Simulation summary

crystal & space group & method & remark & formation energy [eV/atom] \\
\hline
Ga$_{5}$InAs$_{5}$Sb & P3m1 & r²SCAN+SOC & - & -0.36 \\
SrGeCl$_{6}$ & Fm$\bar{3}$m & BEEF-vdW & - & -1.38 \\
ZnMg$_{5}$S$_{2}$Se$_{2}$Te$_{2}$ & P1 & r²SCAN & - & -1.26 \\
ReNa$_{3}$O$_{4}$ & I$\bar{4}$2m & MACE-MPA-0 (machine-learned potential) & - & -1.74 \\
ZnCu$_{2}$I$_{2}$Cl$_{2}$ & Cmm2 & MS-B86bl & - & -0.41 \\
BiCoS & Pmn2$_{1}$ & DFT-LDA & doubtful: it includes the strain energy of another functional's geometry & -0.35 \\
GaCsSbH & P3m1 & r²SCAN & - & -0.43 \\
Ga$_{2}$CuCaSi & Imm2 & PET-OMat-S (machine-learned potential) & - & -0.35 \\
Zn$_{2}$Mg$_{2}$S$_{3}$Te & Amm2 & r²SCAN & - & -1.13 \\
AlAuTi & I4mm & RPA@r²SCAN & - & -0.43 \\
LaSrF$_{5}$ & C2/c & r²SCAN+SOC & - & -4.33 \\
AgLi$_{2}$Pd$_{3}$Sc$_{6}$ & Immm & GGA-PBEsol & - & -0.49 \\
AgZn2Ga & R3m & r²SCAN+SOC & - & 0.03 \\
Tl$_{2}$CaSiSe$_{4}$ & I$\bar{4}$2m & HSE & - & -0.90 \\
Sn$_{2}$InZr & P4/mmm & PET-OMAD-S (machine-learned potential) & - & -0.23 \\
AgBaSi & P6$_{3}$/mmc & PET-OMat-S (machine-learned potential) & - & -0.28 \\
Al$_{2}$Si$_{2}$SO$_{5}$ & Cm & GGA-PBEsol & - & -2.38 \\
BiAlScLiO$_{6}$ & R3 & DFT-LDA & doubtful: it includes the strain energy of another functional's geometry & -2.56 \\
Sc$_{3}$SbSe$_{2}$Te$_{4}$ & R3m & r²SCAN+D3(BJ) & - & -1.24 \\
W$_{2}$NbC & Cmcm & PET-MAD-S 1.6 (machine-learned potential) & - & 0.04 \\
K3NbS4 & I-43m & PET-OMAD-S (machine-learned potential) & - & -1.21 \\
ZnAgPt$_{2}$ & Pmmm & PET-OMAD-S (machine-learned potential) & - & -0.23 \\
Cd$_{5}$MgSe$_{2}$Te$_{4}$ & P3m1 & r²SCAN & - & -0.70 \\
NiLi7 & Fm-3m & PET-OMat-S (machine-learned potential) & - & 0.07 \\